Computed values

| Crystal | Space group | System | Functional | Remark | Result |
|---|---|---|---|---|---|
| V5Se4 | #87 | Zr on the vanadium site (12-fold site), 1 out of 15 | r2SCAN | - | electronic DOS in a window of about ±0.4 eV centered on the Fermi energy 0.705 states/eV per atom |
| NbW3 | Immm | - | BLYP | doubtful: the average over energy may be far from the value at the Fermi level itself, and can even change the other way | electronic DOS in a window of about ±0.4 eV centered on the Fermi energy 0.437 states/eV per atom |
| Ti3Nb2 | #139 | neutral Ti-site vacancy (next to 5 Nb and 5 Ti), periodic cell with 25 atoms | r2SCAN | - | mean radial shift ⟨Δr⟩ of the defect's first neighbours (negative if inward) -0.183 Å; largest atomic shift in the host crystal 0.372 Å |
| Fe5Co4 | #139 | (110) facet, 5.9 Å slab | PBEsol | - | work function Φ 4.97 eV |
| Rb2TiCl4Br2 | #139 | (100) facet, 7.1 Å slab | GW (G0W0@r²SCAN) | - | calculated energy band gap 5.54 eV |
| SnGeSe3 | P21/c | sheet, 1 layer | HSE06 | - | electron affinity (EA) 3.58 eV |
| Mg3Pd4In2 | #164 | neutral In-site vacancy, periodic cell with 36 atoms | HSE06 | - | electronic DOS in a window of about ±0.4 eV centered on the Fermi energy 0.296 states/eV per atom |
| MgZr2In | I4/mmm | - | PET-OMat-S (machine-learned potential) | - | G_VRH 31.67 GPa; Young's modulus (Voigt–Reuss–Hill average) 83.37 GPa; c11 111.9 GPa; c12 44.00 GPa; c13 69.75 GPa; c33 91.00 GPa |
| Fe5O8 | #12 | (110) facet, 9.5 Å slab | r²SCAN+rVV10 | - | calculated energy band gap 0.00 eV |
| MnCr2TeO8 | Cmmm | - | MACE-MPA-0 (machine-learned potential) | not the ground state | atomic volume 10.7 Å3/atom |
| Cr5B2P | #69 | Mo on the Cr site (9-fold site), 1 out of 20 | rSCAN | - | electronic DOS in a window of about ±0.4 eV centered on the Fermi energy 0.937 states/eV per atom |
| Pb2Bi2AsPO10 | #1 | - | r²SCAN+rVV10 | - | electron effective mass 0.61 m₀ |
| Cs3AuGe4 | Pmmn | (001) surface, 12.2 Å film | HSE06 | - | calculated Eg^dir 0.881 eV |
| CsNa2CuO2 | #69 | - | MACE-MPA-0+D3(BJ) (machine-learned potential) | - | atomic volume 17.5 Å3/atom |
| Ca2TaIr4Ga3 | #21 | Hg on the Ga site (4-fold site), 1 out of 9 | BLYP | - | electronic DOS in a window of about ±0.4 eV centered on the Fermi energy 0.510 states/eV per atom |
| CoPTe | #14 | (010) facet, 8.7 Å slab | HSE06 | doubtful: the run may have ended in a false, metastable or unconverged electronic or spin state | work function Φ 4.72 eV |
| NaSrLaF6 | #143 | - | HSE06 | - | formation energy per atom -3.94 eV/atom |
| RuRh2Pt6 | #12 | (001) facet, 7.8 Å slab | PBEsol | - | surface energy σ 2.67 J m-2 |
| In2AsBi | #122 | - | r2SCAN | - | formation energy per atom -0.22 eV/atom |
| Ta4AlSi | #124 | neutral Si-site vacancy, periodic cell with 24 atoms | HSE06 | - | electronic DOS in a window of about ±0.4 eV centered on the Fermi energy 0.463 states/eV per atom |
| SrCu3Si2 | #194 | As on the Si site, 1 out of 12 | r²SCAN+rVV10 | - | electronic DOS in a window of about ±0.4 eV centered on the Fermi energy 0.362 states/eV per atom |
| pyrite-type PdN2 | Pa-3 | neutral Pd vacancy, 48-atom cell, Pd-rich | PBEsol | doubtful | formation enthalpy 1.13 eV |
| K2RbAg3O6 | #10 | - | DD-r²SCANH | doubtful: the step to a band edge, which was taken from another method's bands, may not hold here | calculated energy band gap 2.74 eV |
| ScGeTe3 | - | I on the Te site (next to 3 Ge and 3 Sc) in a sheet, 1 out of 12 | PBEsol | - | electronic DOS in a window of about ±0.4 eV centered on the Fermi energy 0.400 states/eV per atom |
| Ba2Mg4Sn3Sb | P-4m2 | Ge substituting for Sb, 1 in 4 | BEEF-vdW | doubtful | electronic DOS in a window of about ±0.4 eV centered on the Fermi energy 0.268 states/eV per atom |
| Sc2Ni2GaSi | C2/m | - | MS-B86bl | - | calculated energy band gap 0.00 eV |
| CaCu2O3 | Pmmn | - | BEEF-vdW | - | electronic DOS in a window of about ±0.4 eV centered on the Fermi energy 0.287 states/eV per atom |
| HfSn2S2Te3Se | #8 | - | r²SCAN+D3(BJ) | doubtful: it includes the strain energy of another functional's geometry | E_mix (ref. HfSn2S2Se4 and HfSn2S2Te4, both Cm) -12.56 meV per atom |
| hexagonal tungsten trioxide | #193 | neutral O-site vacancy (next to 1 W), supercell size: 24 atoms, chemical potential limit: O-rich | PBEsol | - | formation enthalpy 4.44 eV |
| Y2PdAs2 | #186 | Pt on the Pd site, 1 out of 8 | r²SCAN+rVV10 | - | substitution energy E_sub -0.14 eV |
| FeIn2Se4 (iron indium selenide) | #121 | - | r2SCAN | - | cell parameter a 5.811 Å; c 11.57 Å; mass per unit volume 5.109 g/cm^3; avg. NN distance rNN 2.498 Å; shortest interatomic distance 2.454 Å |
| wurtz-stannite Cu2HgSiS4 | - | Mn on the Hg site, 1 out of 4 | HSE06 | - | substitution energy E_sub -1.89 eV |